1. K2NaInSb2 (#72): HSE theoretical electronic band gap 1.2 eV